DFT results

4H-SiC, C–B defect pair (C_i–B_Si), 4H polytype, charge 0, Cs symmetry, local vibrational mode: the 3rd highest of 5 / r²SCAN / harmonic wavenumber 1038 cm-1 / harmonic wavenumber (¹³C in place of ¹²C at the defect's C) 1017 cm-1
hydroxylated α-cristobalite SiO2(101) (single silanols, 4.9 OH/nm²), gain peak (mostly the rock of CH3 bonded to N) in the infrared difference spectrum (after less before, reacting groups only, field normal to the surface, 20 cm-1 line width) of the step O-H* + SiMe2(NMe2)2 → O-SiMe2(NMe2)* + HNMe2, cell covering 1.6 square nanometres / r²SCAN+rVV10 (remark: such values missed their lab check in r2SCAN+rVV10; the product may have lower forms) / harmonic wavenumber 1181 cm-1